Simulation summary

formula & space group & functional & abs. cross section per particle volume (small sphere in water, 400–700 nm) [μm²/μm³] & abs. cross section per particle volume (small sphere in water, 700–1350 nm) [μm²/μm³] \\
\hline
Nb3W13 & Amm2 & DFT-r2SCAN & 11 & 4.4 \\
V4IrGaC2 & P-6m2 & DFT-r2SCAN & 11 & 3.1 \\
PaBe$_{13}$ & Fm$\bar{3}$c, cubic & DFT-r2SCAN & 11 & 6.2 \\
CaPd$_2$Al$_{10}$ & Cmcm, orthorhombic & DFT-r2SCAN & 9.3 & 2.8 \\
Sr$_3$Zn$_4$In$_2$ & C2/m, monoclinic & DFT-r2SCAN & 28 & 5.5 \\
Y$_4$GaAl$_{12}$ & Im$\bar{3}$m, cubic & DFT-r2SCAN & 11 & 3.2 \\
Ba$_4$Bi$_3$ZnO$_{12}$ & Im$\bar{3}$m, cubic & DFT-r2SCAN & 7.2 & 7.5 \\
VNiRhPt & I$\bar{4}$m2, tetragonal & DFT-r2SCAN & 6.3 & 2.8 \\
AuSc4TeSe2 & P2/m & DFT-r2SCAN & 25 & 9.3 \\
Zr$_2$Pd$_4$ZnAl & P$\bar{3}$m1, trigonal & DFT-r2SCAN & 15 & 8.5 \\
BaCa$_2$Rh & Cmcm, orthorhombic & DFT-r2SCAN & 26 & 7.5 \\
CuCo$_5$S$_8$ & F$\bar{4}$3m, cubic & DFT-r2SCAN & 14 & 6.1 \\